DFT results

Q: What does PBEsol ΔSCF on r²SCAN+rVV10 geometries give for an N atom (bonded to H and 2 C, and to Mo of the surface) of intact adsorbed HNMe2 on clean Mo(110) (coverage 0.89 × 10¹⁴ cm⁻²) (remark: its lab check passed, but had no case like this)?
A: The Fermi-referenced N 1s XPS binding energy calibrated to a single measured peak is 400.10 eV.

Task: estimate the PBEsol ΔSCF on r²SCAN+rVV10 geometries result for an N atom (bonded to H and 2 C) of gaseous di-sec-butylamine (HNsBu2) (isolated gas-phase molecule).
Answer: N 1s photoelectron peak position on a vacuum-referenced binding-energy scale calibrated with one experimental line 404.09 eV and N 1s binding energy shift relative to N bonded to 3 H in gas-phase NH₃ -1.43 eV